crystal	system	theory	remark	result
gas-phase dissociative electron attachment e⁻ + c-C4HF7 → c-C4F7⁻ + H	parent molecule: heptafluorocyclobutane	r2SCAN-D4//ωB97X-D3(BJ)	not checked against measurements	thermochemical threshold at 0 K 0.99 eV
unsupported 8-cation-layer (110) slab cleaved from ferroelectric o-HfO2 (Pca21)	polar along c, each face carrying 1 HF per 36 Å² surface cell	r2SCAN+rVV10	not checked against measurements	fraction of the bulk polar displacement present at the slab centre, along the bulk polar direction 92 %; magnitude of the in-plane cation–anion polar displacement at the film center 0.263 angstrom; absolute value of the out-of-plane polar displacement u_OOP (cations relative to anions, slab centre) 0.000 angstrom